Simulation summary

compound; case; theory; remark; length of the activated jump [Å]; maximum net displacement of a glass atom in the jump over the barrier [Å]; energy barrier for that single jump from its higher-energy side at coarser settings [eV]; activation energy for that single hop out of the deeper well (coarser computational settings) [eV]
GeSe₂ glass; one HF molecule, in the limiting constriction of one cell, whose centre lies 2.07 Å from the nearest atom of the undistorted network, shortest contact 2.05 Å for H···Se; r2SCAN+rVV10; "a learned potential made the glass; a lower path may be missing"; 4.4; 0.5; 0.36; 0.58